AsBa2GeN in P2_1/m
functional: r2SCAN+rVV10 shifted to the HSE06 gap
calculated onset–gap separation (E_onset − E_gap): 0.28 eV
E_onset (direct absorption, α = 10/μm): 1.44 eV
589 nm absorption coefficient due to k-conserving transitions: 34 per μm
ideal PCE at 0.5 μm absorber thickness (direct transitions only): 11.2 %

IrNiO6Pa in P4_2nm
functional: r2SCAN+U shifted to the HSE06 gap
calculated onset–gap separation (E_onset − E_gap): 0.01 eV
E_onset (direct absorption, α = 10/μm): 2.11 eV
589 nm absorption coefficient due to k-conserving transitions: 9.9 per μm
ideal PCE at 0.5 μm absorber thickness (direct transitions only): 27.9 %

RbScPo2 in R-3m
functional: r2SCAN+rVV10 shifted to the HSE06 gap
calculated onset–gap separation (E_onset − E_gap): 0.56 eV
E_onset (direct absorption, α = 10/μm): 2.03 eV
589 nm absorption coefficient due to k-conserving transitions: 13 per μm
ideal PCE at 0.5 μm absorber thickness (direct transitions only): 15.9 %

C10H12N2O in P-1
functional: r2SCAN+rVV10 shifted to the HSE06 gap
calculated onset–gap separation (E_onset − E_gap): 0.14 eV
E_onset (direct absorption, α = 10/μm): 3.79 eV
589 nm absorption coefficient due to k-conserving transitions: 0.00 per μm
ideal PCE at 0.5 μm absorber thickness (direct transitions only): 0.3 %

Ag2BaHfS4 in I222
functional: r2SCAN+rVV10 shifted to the HSE06 gap
calculated onset–gap separation (E_onset − E_gap): 0.43 eV
E_onset (direct absorption, α = 10/μm): 3.22 eV
589 nm absorption coefficient due to k-conserving transitions: 0.00 per μm
ideal PCE at 0.5 μm absorber thickness (direct transitions only): 13.1 %

La2N2S in C2/c
functional: r2SCAN shifted to the HSE06 gap
calculated onset–gap separation (E_onset − E_gap): 0.19 eV
E_onset (direct absorption, α = 10/μm): 2.88 eV
589 nm absorption coefficient due to k-conserving transitions: 1.2 per μm
ideal PCE at 0.5 μm absorber thickness (direct transitions only): 23.7 %

Ag2EuSe4Si in I222
functional: r2SCAN+rVV10 shifted to the HSE06 gap
calculated onset–gap separation (E_onset − E_gap): 0.67 eV
E_onset (direct absorption, α = 10/μm): 2.82 eV
589 nm absorption coefficient due to k-conserving transitions: 0.99 per μm
ideal PCE at 0.5 μm absorber thickness (direct transitions only): 16.1 %

N2OZr2 in Pnma
functional: r2SCAN shifted to the HSE06 gap
calculated onset–gap separation (E_onset − E_gap): 0.55 eV
E_onset (direct absorption, α = 10/μm): 2.03 eV
589 nm absorption coefficient due to k-conserving transitions: 19 per μm
ideal PCE at 0.5 μm absorber thickness (direct transitions only): 16.1 %

Bi2S6SmTl3 in C2/m
functional: r2SCAN+rVV10 shifted to the HSE06 gap
remark: 4f levels left out
calculated onset–gap separation (E_onset − E_gap): 0.59 eV
E_onset (direct absorption, α = 10/μm): 2.52 eV
589 nm absorption coefficient due to k-conserving transitions: 0.62 per μm
ideal PCE at 0.5 μm absorber thickness (direct transitions only): 14.0 %

HfNa2Se3 in C2/m
functional: r2SCAN shifted to the HSE06 gap
calculated onset–gap separation (E_onset − E_gap): 0.46 eV
E_onset (direct absorption, α = 10/μm): 3.00 eV
589 nm absorption coefficient due to k-conserving transitions: 0.00 per μm
ideal PCE at 0.5 μm absorber thickness (direct transitions only): 5.2 %

Rb4K2BiAs in P-6m2
functional: r2SCAN+rVV10 shifted to the HSE06 gap
calculated onset–gap separation (E_onset − E_gap): 0.25 eV
E_onset (direct absorption, α = 10/μm): 1.76 eV
589 nm absorption coefficient due to k-conserving transitions: 29 per μm
ideal PCE at 0.5 μm absorber thickness (direct transitions only): 10.2 %

Ag2Zn2Cl7 in C2/m
functional: r2SCAN+rVV10 shifted to the HSE06 gap
calculated onset–gap separation (E_onset − E_gap): 0.08 eV
E_onset (direct absorption, α = 10/μm): 0.65 eV
589 nm absorption coefficient due to k-conserving transitions: 7.3 per μm
ideal PCE at 0.5 μm absorber thickness (direct transitions only): 16.0 %

wittichenite-type Cu3S3Sb
functional: r2SCAN shifted to the HSE06 gap
calculated onset–gap separation (E_onset − E_gap): 0.31 eV
E_onset (direct absorption, α = 10/μm): 2.74 eV
589 nm absorption coefficient due to k-conserving transitions: 0.00 per μm
ideal PCE at 0.5 μm absorber thickness (direct transitions only): 14.4 %

Cs4MnS4 in P4_2/nmc
functional: r2SCAN+rVV10 shifted to the HSE06 gap
calculated onset–gap separation (E_onset − E_gap): 0.13 eV
E_onset (direct absorption, α = 10/μm): 1.94 eV
589 nm absorption coefficient due to k-conserving transitions: 12 per μm
ideal PCE at 0.5 μm absorber thickness (direct transitions only): 23.2 %

Sr2RhF8 in C2/m
functional: r2SCAN shifted to the HSE06 gap
calculated onset–gap separation (E_onset − E_gap): 0.03 eV
E_onset (direct absorption, α = 10/μm): 4.78 eV
589 nm absorption coefficient due to k-conserving transitions: 0.00 per μm
ideal PCE at 0.5 μm absorber thickness (direct transitions only): 3.7 %

Ba4GaN3O in Pbca
functional: r2SCAN shifted to the HSE06 gap
calculated onset–gap separation (E_onset − E_gap): 0.30 eV
E_onset (direct absorption, α = 10/μm): 3.28 eV
589 nm absorption coefficient due to k-conserving transitions: 0.00 per μm
ideal PCE at 0.5 μm absorber thickness (direct transitions only): 11.6 %

Cu2ZrTeS2 in C2/m
functional: r2SCAN shifted to the HSE06 gap
calculated onset–gap separation (E_onset − E_gap): 0.26 eV
E_onset (direct absorption, α = 10/μm): 1.73 eV
589 nm absorption coefficient due to k-conserving transitions: 16 per μm
ideal PCE at 0.5 μm absorber thickness (direct transitions only): 19.3 %

2D layered perovskite caesium antimony iodide
functional: r2SCAN+rVV10 shifted to the HSE06 gap
calculated onset–gap separation (E_onset − E_gap): 0.09 eV
E_onset (direct absorption, α = 10/μm): 2.21 eV
589 nm absorption coefficient due to k-conserving transitions: 2.1 per μm
ideal PCE at 0.5 μm absorber thickness (direct transitions only): 22.6 %

KGa2UCl8 in P2/m
functional: r2SCAN+rVV10 shifted to the HSE06 gap
calculated onset–gap separation (E_onset − E_gap): 0.00 eV
E_onset (direct absorption, α = 10/μm): 1.70 eV
589 nm absorption coefficient due to k-conserving transitions: 7.9 per μm
ideal PCE at 0.5 μm absorber thickness (direct transitions only): 29.5 %

Ca2BiCrO6 in P21/m
functional: r2SCAN+U shifted to the HSE06 gap
calculated onset–gap separation (E_onset − E_gap): 0.27 eV
E_onset (direct absorption, α = 10/μm): 3.01 eV
589 nm absorption coefficient due to k-conserving transitions: 0.65 per μm
ideal PCE at 0.5 μm absorber thickness (direct transitions only): 17.9 %

CeCl2LaSi in P3m1
functional: r2SCAN+rVV10 shifted to the HSE06 gap
calculated onset–gap separation (E_onset − E_gap): 0.19 eV
E_onset (direct absorption, α = 10/μm): 1.22 eV
589 nm absorption coefficient due to k-conserving transitions: 27 per μm
ideal PCE at 0.5 μm absorber thickness (direct transitions only): 19.0 %

O8PuUY2 in Pmmm
functional: r2SCAN shifted to the HSE06 gap
calculated onset–gap separation (E_onset − E_gap): 0.47 eV
E_onset (direct absorption, α = 10/μm): 3.36 eV
589 nm absorption coefficient due to k-conserving transitions: 0.00 per μm
ideal PCE at 0.5 μm absorber thickness (direct transitions only): 4.3 %

AsHoOZn in P4/nmm
functional: r2SCAN shifted to the HSE06 gap
remark: 4f levels left out
calculated onset–gap separation (E_onset − E_gap): 0.66 eV
E_onset (direct absorption, α = 10/μm): 2.92 eV
589 nm absorption coefficient due to k-conserving transitions: 0.072 per μm
ideal PCE at 0.5 μm absorber thickness (direct transitions only): 10.1 %

Pu2S6TiTl2 in C2/m
functional: r2SCAN+rVV10 shifted to the HSE06 gap
calculated onset–gap separation (E_onset − E_gap): 0.33 eV
E_onset (direct absorption, α = 10/μm): 1.59 eV
589 nm absorption coefficient due to k-conserving transitions: 22 per μm
ideal PCE at 0.5 μm absorber thickness (direct transitions only): 23.2 %

KPb2Rb3Zn2 in Pm
functional: r2SCAN shifted to the HSE06 gap with spin–orbit coupling
calculated onset–gap separation (E_onset − E_gap): 0.32 eV
E_onset (direct absorption, α = 10/μm): 1.28 eV
589 nm absorption coefficient due to k-conserving transitions: 64 per μm
ideal PCE at 0.5 μm absorber thickness (direct transitions only): 11.4 %

EuO6Rb3Sb2 in P-3m1
functional: r2SCAN shifted to the HSE06 gap
calculated onset–gap separation (E_onset − E_gap): 0.27 eV
E_onset (direct absorption, α = 10/μm): 2.81 eV
589 nm absorption coefficient due to k-conserving transitions: 0.00 per μm
ideal PCE at 0.5 μm absorber thickness (direct transitions only): 6.1 %

SrAgCoF6 in P42nm
functional: r2SCAN+U shifted to the HSE06 gap
calculated onset–gap separation (E_onset − E_gap): 0.01 eV
E_onset (direct absorption, α = 10/μm): 2.82 eV
589 nm absorption coefficient due to k-conserving transitions: 0.00 per μm
ideal PCE at 0.5 μm absorber thickness (direct transitions only): 10.6 %

PdGeTe3 in C2/m
functional: r2SCAN+rVV10 shifted to the HSE06 gap
calculated onset–gap separation (E_onset − E_gap): 0.41 eV
E_onset (direct absorption, α = 10/μm): 1.52 eV
589 nm absorption coefficient due to k-conserving transitions: 41 per μm
ideal PCE at 0.5 μm absorber thickness (direct transitions only): 18.0 %

Na4OsN3 in Cc
functional: r2SCAN shifted to the HSE06 gap
calculated onset–gap separation (E_onset − E_gap): 0.05 eV
E_onset (direct absorption, α = 10/μm): 1.81 eV
589 nm absorption coefficient due to k-conserving transitions: 2.1 per μm
ideal PCE at 0.5 μm absorber thickness (direct transitions only): 20.0 %

Ba2CeBe2P4 in C2/m
functional: r2SCAN shifted to the HSE06 gap
calculated onset–gap separation (E_onset − E_gap): 0.46 eV
E_onset (direct absorption, α = 10/μm): 1.60 eV
589 nm absorption coefficient due to k-conserving transitions: 24 per μm
ideal PCE at 0.5 μm absorber thickness (direct transitions only): 20.1 %

NaS3Ta in C2/c
functional: r2SCAN shifted to the HSE06 gap
calculated onset–gap separation (E_onset − E_gap): 0.01 eV
E_onset (direct absorption, α = 10/μm): 2.31 eV
589 nm absorption coefficient due to k-conserving transitions: 0.00 per μm
ideal PCE at 0.5 μm absorber thickness (direct transitions only): 17.4 %

Rb2Rh2S6U in C2/m
functional: r2SCAN shifted to the HSE06 gap
calculated onset–gap separation (E_onset − E_gap): 0.08 eV
E_onset (direct absorption, α = 10/μm): 2.59 eV
589 nm absorption coefficient due to k-conserving transitions: 2.0 per μm
ideal PCE at 0.5 μm absorber thickness (direct transitions only): 22.5 %